Simulation summary

Formula	System	Theory	Remark	Result
non-crystalline SiO2 with 4.1 surface OH groups per square nanometer	reaction [C6H5O3P]H* + HfCl4 → [C6H5O3P]HfCl3* + HCl at a full inhibitor layer of phenylphosphonic acid (bound by PhPO3H2 + OH* → PC6H6O3* + H2O; 3.4 per nm²), less one molecule per cell,, 1.45 nm² cell	HSE06-D3(BJ)//r2SCAN+rVV10	not checked against measurements; from a constrained structure, not a true saddle; one patch of a glass that a learned potential made; the constraint may raise the top; the products lie above the transition state; the slab has a lower form	E_TS − E(separated reactants) -1.60 eV
bare Ru(0001)	reaction Ru(tmm)(CO)3 → Ru(tmm)(CO)2* + CO* (Ru(tmm)(CO)3 = tricarbonyl(trimethylenemethane)ruthenium) at a full inhibitor layer of pinacolborane (bound by HBpin → BC6H12O2* + ½ H2; 2.5 per nm²), 1.57 nm² cell	r2SCAN+rVV10	not checked against measurements; the inhibitors move aside, over an unknown barrier; the top may be a constrained point on the way into the layer	E_TS − E(separated reactants) 2.42 eV; shift of the transition-state energy by the inhibitor, inhibited less uninhibited surface, each at its best site 6.36 eV
bare (111) face of copper	reaction Ru(tmm)(CO)3 → Ru(tmm)(CO)2* + CO* (Ru(tmm)(CO)3 = tricarbonyl(trimethylenemethane)ruthenium) at a full inhibitor layer of 1,2,4-triazole (bound by triazole → C2H2N3* + ½ H2; 5.4 per nm²), 1.48 nm² cell	optB88-vdW//r2SCAN+rVV10	not checked against measurements; a spectator ligand has slipped on or left its metal; the inhibitors move aside, over an unknown barrier	E_TS − E(separated reactants) 1.58 eV; activation energy E_a referenced to the adsorbed state 2.16 eV; shift of the transition-state energy by the inhibitor, inhibited less uninhibited surface, each at its best site 1.62 eV
bare TiN(100) slab	reaction [C11H19O2]* + Ru(EtCp)2 → EtCp* + [C11H19O2]Ru(EtCp)* (Ru(EtCp)2 = bis(ethylcyclopentadienyl)ruthenium) at a full inhibitor layer of 2,2,6,6-tetramethyl-3,5-heptanedione (enol) (bound by Hthd → C11H19O2* + ½ H2; 1.7 per nm²), 1.78 nm² cell	r2SCAN+rVV10	not checked against measurements; from a constrained structure, not a true saddle; its electronic state is in doubt	E_TS − E(separated reactants) 5.60 eV; activation energy E_a referenced to the adsorbed state 6.32 eV
bare (110) face of tungsten	reaction AlCl3 → AlCl2* + Cl* at a full inhibitor layer of aniline (bound by aniline → C6H6N* + ½ H2; 2.7 per nm²), less one molecule per cell,, 1.48 nm² cell	rev-vdW-DF2//r2SCAN+rVV10	not checked against measurements	E_TS − E(separated reactants) -2.96 eV; activation energy E_a referenced to the adsorbed state 0.11 eV; ΔE, separated reactants → adsorbed products -3.08 eV
uncovered cubic TaN(100) in a distorted form	reaction MoCl5 → MoCl4* + Cl* at a full inhibitor layer of butylphosphonic acid (bound by BuPO3H2 → PC4H10O3* + ½ H2; 5.2 per nm²), 1.54 nm² cell	r2SCAN+rVV10	not checked against measurements; a structure isn't fully relaxed; from a constrained structure, not a true saddle; the ideal slab's distortion is peculiar to this cell	E_TS − E(separated reactants) 3.15 eV; shift of the transition-state energy by the inhibitor, inhibited less uninhibited surface, each at its best site 10.54 eV
non-crystalline HfO2 with 6.7 surface OH groups per square nanometer	reaction O-H* + HfCl4 → O-HfCl3* + HCl at a full inhibitor layer of phenylphosphonic acid (bound by PhPO3H2 + OH* → PC6H5O3* + H* + H2O; 3.3 per nm²), 1.19 nm² cell	optB88-vdW//r2SCAN+rVV10	not checked against measurements; an unconfirmed saddle; one patch of a glass that a learned potential made	E_TS − E(separated reactants) -0.09 eV; activation energy E_a referenced to the adsorbed state 1.08 eV; shift of the transition-state energy by the inhibitor, inhibited less uninhibited surface, each at its best site 1.40 eV
disordered RuO2 layer on Ru(0001), with 3.8 OH per nm² (a model of ruthenium's native oxide)	reaction Ru(tmm)(CO)3 → Ru(tmm)(CO)2* + CO (Ru(tmm)(CO)3 = tricarbonyl(trimethylenemethane)ruthenium) at a full inhibitor layer of pyridine (bound by pyridine → pyridine*; 1.9 per nm²), less one molecule per cell,, 1.57 nm² cell	rev-vdW-DF2//r2SCAN+rVV10	not checked against measurements; from a constrained structure, not a true saddle; its electronic state is in doubt; one patch of a glass that a learned potential made; the products lie above the transition state	E_TS − E(separated reactants) 0.25 eV; shift of the transition-state energy by the inhibitor, inhibited less uninhibited surface, each at its best site -0.34 eV
bare Mo(110)	reaction [C6H6N]* + Si(OH)(OtBu)3 → OH* + [C6H6N]Si(OtBu)3* (Si(OH)(OtBu)3 = tris(tert-butoxy)(hydroxy)silane) at a full inhibitor layer of aniline (bound by aniline → C6H6N* + ½ H2; 2.6 per nm²), 1.54 nm² cell	r2SCAN+rVV10	not checked against measurements	E_TS − E(separated reactants) 1.56 eV; activation energy E_a referenced to the adsorbed state 2.56 eV; ΔE, separated reactants → adsorbed products 0.19 eV
hydroxylated hexagonal La2O3(0001), with 10.0 OH per nm²	reaction Ru(tmm)(CO)3 → RuC7H6O3* (in which the surface's O-H bond parts; Ru(tmm)(CO)3 = tricarbonyl(trimethylenemethane)ruthenium), 1.20 nm² cell	HSE06-D3(BJ)//r2SCAN+rVV10	r2SCAN+rVV10 missed its lab check on barriers; the slab has a lower form; the surface has many forms, and lower ones may exist	E_TS − E(separated reactants) -0.22 eV
OH-terminated a-MoO3 (4.1 OH/nm²) as a model for molybdenum native oxide	reaction [C6H6N]* + Ru(tmm)(CO)3 → [C6H6N]Ru(tmm)(CO)2* + CO (Ru(tmm)(CO)3 = tricarbonyl(trimethylenemethane)ruthenium) at a full inhibitor layer of aniline (bound by aniline + OH* → C6H6N* + H2O; 2.7 per nm²), less one molecule per cell,, 1.46 nm² cell	r2SCAN+rVV10	not checked against measurements; a structure isn't fully relaxed; from a constrained structure, not a true saddle; one patch of a glass that a learned potential made	E_TS − E(separated reactants) 1.17 eV; activation energy E_a referenced to the adsorbed state 2.16 eV
bare (0001) face of cobalt	reaction MoCl5 → MoCl4* + Cl* at a full inhibitor layer of trimethoxy(propyl)silane (bound by Si(nPr)(OMe)3 → SiC6H15O3* + ½ H2; 1.4 per nm²), less one molecule per cell,, 1.47 nm² cell	r2SCAN+rVV10	not checked against measurements; an unconfirmed saddle	E_TS − E(separated reactants) -4.88 eV; activation energy E_a referenced to the adsorbed state 0.04 eV
native oxide of tungsten, modeled as amorphous WO3 with 4.1 OH per nm²	reaction [C4H9O3P]H* + HfCl4 → [C4H9O3P]HfCl3* + HCl at a full inhibitor layer of butylphosphonic acid (bound by BuPO3H2 + OH* → PC4H10O3* + H2O; 1.4 per nm²), less one molecule per cell,, 1.46 nm² cell	rev-vdW-DF2//r2SCAN+rVV10	not checked against measurements; one patch of a glass that a learned potential made	E_TS − E(separated reactants) -0.63 eV; activation energy E_a referenced to the adsorbed state 0.29 eV; ΔE, separated reactants → adsorbed products -0.79 eV; reaction energy to the fully separated products, referenced to the separated reactants -0.48 eV
bare (111) face of rhodium	reaction MoO2Cl2 → MoO2Cl* + Cl* at a full inhibitor layer of aniline (bound by aniline → C6H6N* + ½ H2; 3.0 per nm²), 0.99 nm² cell	optB88-vdW//r2SCAN+rVV10	not checked against measurements; its electronic state is in doubt; r2SCAN+rVV10's magnetism here may be an artefact	E_TS − E(separated reactants) -0.28 eV; activation energy E_a referenced to the adsorbed state 0.79 eV; ΔE, separated reactants → adsorbed products -0.99 eV
OH-terminated wz-CoO(0001), 5.7 bridge-bonded OH per nm², a model for cobalt's native oxide	reaction O-H* + HfCl4 → O-HfCl3* + HCl at a full inhibitor layer of (dimethylamino)trimethylsilane (bound by SiMe3(NMe2) + H* → SiC3H9* + C2H7N; 2.8 per nm²), 1.40 nm² cell	rev-vdW-DF2//r2SCAN+rVV10	not checked against measurements; from a constrained structure, not a true saddle; the inhibitors move aside, over an unknown barrier; the top may be a constrained point on the way into the layer; this method nearly closes the oxide's gap	E_TS − E(separated reactants) 1.27 eV; shift of the transition-state energy by the inhibitor, inhibited less uninhibited surface, each at its best site 3.32 eV
Si0.5Ge0.5(100)-2×1 surface with one hydrogen atom bonded to each end of every dimer	reaction Ge-H* + MoF6 → Ge-MoF5* + HF, 1.22 nm² cell	HSE06-D3(BJ)//r2SCAN+rVV10	r2SCAN+rVV10 missed its lab check on barriers; a higher saddle may lie on the way; one random arrangement of the alloy; the path was followed in a higher electronic state	E_TS − E(separated reactants) 0.84 eV
(0001)-oriented wurtzite ZnO with a hydroxyl-terminated surface carrying 5.6 bridged OH groups/nm²	reaction [C4H9S]* + Ru(EtCp)2 → EtCp* + [C4H9S]Ru(EtCp) (Ru(EtCp)2 = bis(ethylcyclopentadienyl)ruthenium) at a full inhibitor layer of butanethiol (bound by BuSH + OH* → C4H9S* + H2O; 5.5 per nm²), 1.44 nm² cell	rev-vdW-DF2//r2SCAN+rVV10	not checked against measurements; from a constrained structure, not a true saddle; the polar slab has an unscreened field	E_TS − E(separated reactants) 8.52 eV; activation energy E_a referenced to the adsorbed state 8.94 eV